Computed values

Q: What does DFT-r2SCAN give for tetragonal Pt8NiPd (space group P4/m) (under biaxial strain of +1.6% in the (001) plane) (remark: doubtful: the run may have ended in a false, metastable or unconverged electronic or spin state)?
A: The magnetic moment is 0.30 μB/atom.

Q: What does SOGGA give for rhombohedral NiAuAg2 (space group R3m)?
A: The magnetic moment is 0.07 μB/atom.

Task: estimate the DFT (LDA) result for PbRuTeO6 (space group P312) (at 10 GPa).
Answer: magnetic moment 0.22 μB/atom

Task: estimate the DFT-HSE06 result for La2Mn2O3Te2 (space group I4/mmm) (-2.4% biaxial strain in the (100) plane, other dimensions held).
Answer: magnetic moment 0.00 μB/atom